First-principles data

| formula | functional | binding of SO2 [kJ/mol] | binding of CO2 [kJ/mol] | density [g/cm³] | largest sphere that passes [Å] |
|---|---|---|---|---|---|
| Mg(difluoropyrazine)[Pt(CN)4] at +0.9% strain | PBE-D4 | 65.4 | 36.9 | 1.77 | 4.3 |